DFT results

crystal	symmetry	system	theory	remark	result
NbMo2SiC4	P3m1	P3m1 order with 30% unlike pairs	mBEEF	doubtful: it includes the strain energy of another functional's geometry	enthalpy of formation 0.30 eV per atom
Cr3Te4	R-3	on the lattice of Mo3Te4	DFT-PBEsol	-	electronic density of states near the Fermi level (within about 0.4 eV) 0.684 states/eV per atom; shear modulus (VRH average) 13.31 GPa; isotropic Young's modulus in the Voigt–Reuss–Hill (VRH) scheme 32.05 GPa; C11 40.11 GPa; C12 8.04 GPa; C13 9.32 GPa
VOI	P2/c	-	hybrid DFT (HSE06)	-	maximum local spin moment 1.637 Bohr magnetons
BaBi2Al2O7	R32	-	SevenNet-0 (machine-learned potential)	-	lowest zone-center optical phonon frequency (negative if imaginary) -43.55 cm-1
NpSbS	P4/nmm	-	DFT-PBEsol	without LO-TO splitting	highest optical phonon frequency at Γ 276 cm-1
ZrNb2Ti3Ge2Si	Amm2	-	DFT (r2SCAN)	doubtful: two programs disagree under PBEsol	k (589 nm) 3.823
InGa5Te3Se3	Cm	-	rev-vdW-DF2	-	average electron effective mass 0.14 mₑ
RhCu4Al7	Cmm2	at 16 GPa	DFT-PBEsol	-	electronic density of states near the Fermi level (within about 0.4 eV) 0.308 states/eV per atom